With r2SCAN+rVV10, we obtain for the band of the rock of NH2 bonded to Si (2 modes per cell) at the reacting site before the step N-H* + SiMe3Cl → N-SiMe2Cl* + CH4 on (0001) surface of β-Si₃N₄ bearing 6.0 NH₂ and 6.0 NH per square nanometer (in-plane cell area of 1.5 nm²) (remark: such values missed their lab check in r2SCAN+rVV10; less sure, as it couples to atoms that were held) a harmonic wavenumber of the band's lowest mode of 856 cm-1, a harmonic wavenumber of the band's highest mode of 888 cm-1, a harmonic wavenumber (as seen by a field normal to the surface) of 888 cm-1 and a harmonic wavenumber (as seen by a field parallel to the surface) of 873 cm-1.
With r2SCAN+rVV10, we obtain for the band of the C-H stretch of CH bonded to three C (5 modes per cell) at the reacting site before the step C-H* + MoO2Cl2 → C-MoO2Cl* + HCl on diamond(111), with one H on each top C atom (0.9 nm² cell) a harmonic wavenumber of the band's lowest mode of 2915 cm-1 and a harmonic wavenumber of the band's highest mode of 2930 cm-1.
Calculations on the band of the antisymmetric deformation of CH3 bonded to N (12 modes per cell) at the reacting site after the step Ge-H* + Hf(NMe2)4 → Ge-Hf(NMe2)3* + HNMe2 on Ge(100)-(2×1), with one H on each dimer atom (1.3 nm² cell) with r2SCAN+rVV10 (remark: the product may have lower forms) yield a harmonic wavenumber of the band's lowest mode of 1420 cm-1, a harmonic wavenumber of the band's highest mode of 1507 cm-1, a harmonic wavenumber (as seen by a field normal to the surface) of 1480 cm-1 and a harmonic wavenumber (as seen by a field parallel to the surface) of 1470 cm-1.
Calculations on the band of the O-H stretch of weakly hydrogen-bonded OH bonded to Al (6 modes per cell) on saturated AlN(101̄0) with one Al–OH bond per topmost Al and one N–H bond per topmost N (in-plane cell area of 0.9 nm²) with r2SCAN+rVV10 yield a harmonic wavenumber of the band's lowest mode of 3749 cm-1 and a harmonic wavenumber of the band's highest mode of 3761 cm-1.
With r2SCAN+rVV10, we obtain for the band of the twist of CH2 bonded to C and N (3 modes per cell) at the reacting site after the step N-H* + Hf(NEtMe)4 → N-Hf(NEtMe)3* + HNEtMe on α-cristobalite SiO₂(101) surface with 4.9 NH₂/nm² (in-plane cell area of 1.6 nm²) (remark: such values missed their lab check in r2SCAN+rVV10; one of several forms of this termination; the product may have lower forms) a harmonic wavenumber of the band's lowest mode of 1296 cm-1, a harmonic wavenumber of the band's highest mode of 1330 cm-1, a harmonic wavenumber (as seen by a field normal to the surface) of 1328 cm-1 and a harmonic wavenumber (as seen by a field parallel to the surface) of 1320 cm-1.
Calculations on the band of the rock of GeH3 bonded to Ge (4 modes per cell) at the reacting site after the step Ge2H6(g) → GeH3* + GeH3* (at the two atoms of one dimer (bare Ge and bare Ge)) on Si(001)-(2×1) surface terminated with hydrogen except at the reaction site (in-plane cell area of 2.4 nm²) with r2SCAN+rVV10 (remark: the product may have lower forms) yield a harmonic wavenumber of the band's lowest mode of 444 cm-1 and a harmonic wavenumber of the band's highest mode of 462 cm-1.
With r2SCAN+rVV10, we obtain for the band of the symmetric Ir-O stretch of O bonded to three Ir (4 modes per cell) on Ir(111), with a quarter layer of O in fcc hollows (2×2) (in-plane cell area of 1.0 nm²) (remark: such values missed their lab check in r2SCAN+rVV10) a harmonic wavenumber of the band's lowest mode of 518 cm-1 and a harmonic wavenumber of the band's highest mode of 538 cm-1.
With r2SCAN+rVV10, we obtain for the band of the bend of OH bonded to two Al (the 2nd highest in wavenumber of 3 such; 2 modes per cell) at the reacting site before the step O-H* + SiCl4 → O-SiCl3* + HCl on surface-hydroxylated α-Al₂O₃(0001) with bridge-bonded OH at an areal density of 15.3 nm⁻² (in-plane cell area of 1.4 nm²) (remark: such values missed their lab check in r2SCAN+rVV10; less sure, as it couples to atoms that were held) a harmonic wavenumber of the band's lowest mode of 806 cm-1 and a harmonic wavenumber of the band's highest mode of 818 cm-1.
With r2SCAN+rVV10, we obtain for the band of the antisymmetric C-H stretch of CH3 bonded to N (2 modes per cell) at the reacting site before the step NMe2* + H* → HNMe2 (earlier: HNMe2 dissociates at a bond to H) on adsorbate-free Ru(0001) (in-plane cell area of 1.0 nm²) (remark: such values missed their lab check in r2SCAN+rVV10) a harmonic wavenumber of the band's lowest mode of 3034 cm-1 and a harmonic wavenumber of the band's highest mode of 3038 cm-1.
Calculations on the band of the O-H stretch of OH bonded to Ga (4 modes per cell) on hydroxylated β-Ga2O3(010), with 5.8 terminal OH and 5.8 bridging OH per nm² (1.4 nm² cell) with r2SCAN+rVV10 (remark: such values missed their lab check in r2SCAN+rVV10; noisy force constants) yield a harmonic wavenumber of the band's lowest mode of 3796 cm-1, a harmonic wavenumber of the band's highest mode of 3818 cm-1, a harmonic wavenumber (as seen by a field normal to the surface) of 3815 cm-1 and a harmonic wavenumber (as seen by a field parallel to the surface) of 3796 cm-1.
With r2SCAN+rVV10, we obtain for the band of the rock of NH2 bonded to Ga (mixed with the wag of NH2 bonded to Ga; the 2nd highest in wavenumber of 3 such; 4 modes per cell) on (0001) surface of GaN with three quarters of the outermost gallium atoms bonded to NH₂ and the remainder to NH₃ (in-plane cell area of 1.0 nm²) (remark: the slab has an unscreened polarization field) a harmonic wavenumber of the band's lowest mode of 823 cm-1, a harmonic wavenumber of the band's highest mode of 859 cm-1, a harmonic wavenumber (as seen by a field normal to the surface) of 845 cm-1 and a harmonic wavenumber (as seen by a field parallel to the surface) of 823 cm-1.
Calculations on the band of the antisymmetric C-H stretch of CH3 bonded to Si (mixed with the antisymmetric C-H stretch of CH3 bonded to N; 5 modes per cell) at the reacting site after the step O-H* + SiMe2(NMe2)2 → O-SiMe2(NMe2)* + HNMe2 on hydroxylated monoclinic HfO2(-111), with 2.3 terminal OH and 2.3 bridging OH per nm² (1.3 nm² cell) with r2SCAN+rVV10 (remark: such values missed their lab check in r2SCAN+rVV10; the product may have lower forms) yield a harmonic wavenumber of the band's lowest mode of 3058 cm-1, a harmonic wavenumber of the band's highest mode of 3108 cm-1, a harmonic wavenumber (as seen by a field normal to the surface) of 3081 cm-1 and a harmonic wavenumber (as seen by a field parallel to the surface) of 3087 cm-1.